HSE06 run on (110) zinc blende SiGe surface, H-capped slab of thickness 5.9 Å finished: calculated Eg = 2.22 eV; vs observed: Si0.5Ge0.5 (alloy, amorphous): optical gap = 1.43 eV (film, hydrogenated a-Si,Ge:H, about 50 at.% Ge, magnetron sputtered, Tauc plot)
LDA run on triclinic Ga4B2Sb3P3 (space group P1) finished: calculated density = 5.357 g/cm³, average nearest-neighbor distance ⟨dNN⟩ = 2.186 Å, unit-cell parameter a = 6.466 Å, unit cell dimension b = 6.592 Å, c lattice constant = 6.674 Å, nearest-neighbor distance averaged over P atoms = 2.006 Å
PBE run on TlAlPAs (space group Pm), (010) surface, 10.4 Å film finished: average nearest-neighbor distance ⟨dNN⟩ = 2.460 Å, separation of the film's two opposite outermost atomic planes = 8.857 Å, shortest nearest-neighbor distance = 2.334 Å
PBE run on Ga2SeS, neutral S vacancy in a sheet, 32-atom cell finished: CBM depth below vacuum = 4.60 eV
HSE06 run on WO3 (space group Pm-3m) finished: calculated largest energy gap near the Fermi level = 1.443 eV, calculated ε(lowest unoccupied) − ε(highest occupied) = 1.443 eV; vs observed: WO3 (monoclinic I (γ-WO3), P21/c): band gap = 2.79 eV (powder, sheet-like crystals, mainly {002} facets)
WC run on wurtzite CdSe (space group P63mc), (10-10) surface, 3.7 Å film finished: CBM depth below vacuum = 3.61 eV; vs observed: CdSe (hexagonal, P63mc): electron affinity = 4.95 eV
PET-MAD-S 1.6 (machine-learned potential) run on InSbGaAl2As5 (space group Cm) finished: ΔEf = -0.28 eV per atom
PET-MAD-S 1.6+D3(BJ) (machine-learned potential) run on monoclinic Sb2SeTe2 (space group Cm) finished: ΔEf = -0.19 eV per atom
PBEsol run on monoclinic HZO (space group P2_1/c) finished: unit-cell parameter a = 5.807 Å, unit cell dimension b = 4.832 Å, c lattice constant = 5.806 Å
PBE0@PBE run on LiSbSe2, S substitutional on Se (6-fold site) in a sheet, substituted fraction x = 1/16 finished: IP = 4.72 eV
r2SCAN run on (100) monoclinic Ir4Pd surface (space group C2/m), 11.9 Å thick layer (remark: doubtful: it includes the strain energy of another functional's geometry) finished: E_surf = 2.65 J m-2
r2SCAN run on (11-20) trigonal Al2AsSb surface (space group P3m1), 10.4 Å thick layer finished: CBM depth below vacuum = 3.85 eV
PBEsol run on (11-20) rhombohedral CuAgBr2 surface (space group R3m), 6.1 Å thick layer finished: E_surf = 0.02 J m-2
r2SCAN run on Pt3Ni3Ge2Si (space group Pm) finished: density of states within about 0.4 eV of the Fermi energy = 0.256 states/eV per atom
PBE run on Al3GaP4 (space group Cm), (010) surface, 7.7 Å film finished: IP = 5.80 eV
PBEsol run on B20 ruthenium monosilicide, Ge substitutional on Si, substituted fraction x = 1/16 finished: unit-cell parameter a = 4.698 Å, average distance from the impurity site to the 13 nearest atoms = 2.726 Å, volumetric strain based on volume per atom = 0.624 %
PBEsol run on rock-salt ScC (space group Fm-3m), neutral H interstitial, 54-atom cell finished: density of states within about 0.4 eV of the Fermi energy = 0.679 states/eV per atom
MACE-MPA-0 (machine-learned potential) run on rhombohedral Zr2Ti2CN3 (space group R3m), neutral N vacancy defect (next to 3 Ti and 3 Zr), 32-atom supercell, referenced to the pure elements finished: defect formation energy = 2.88 eV
AM05 run on tetragonal Ru2AlGe (space group P4/mmm) (remark: doubtful) finished: density of states within about 0.4 eV of the Fermi energy = 0.437 states/eV per atom
PBE+D3(BJ) run on (11-20) trigonal SnSi4C3Ge2 surface (space group P3m1), 3.5 Å thick layer finished: IP = 4.99 eV
HSE06@PBE run on monoclinic tantalum pentoxide (space group Cm) finished: calculated Eg = 5.02 eV; vs observed: Ta2O5 (phase not stated): band gap = 4.0 eV (n-type)
PW91 run on D019 Fe3Ga (space group P63/mmc), (0001) surface, 6.2 Å film finished: workfunction = 4.66 eV
PBEsol run on (110) CsCl-type cesium auride surface, 6.2 Å thick layer finished: calculated Eg (direct) = 1.909 eV
PET-OMat-S (machine-learned potential) run on cubic Ta3Ti (space group Fm-3m) finished: mixing energy relative to Ta and Ti in the Im-3m structure = 25.60 meV per atom